{"formula": "orthorhombic IF3", "sg": "Pnma", "xc": "r2SCAN+rVV10", "E_form [eV atom⁻¹]": -1.46}
{"formula": "tetragonal K4MnGa3O8(OH)4", "sg": "P-4", "xc": "r2SCAN", "E_form [eV atom⁻¹]": -1.65}
{"formula": "hexagonal YIn3O3", "sg": "P6/mmm", "xc": "r2SCAN", "E_form [eV atom⁻¹]": -1.86}
{"formula": "monoclinic Co3AsP", "sg": "P21/m", "xc": "r2SCAN+rVV10", "E_form [eV atom⁻¹]": -0.22}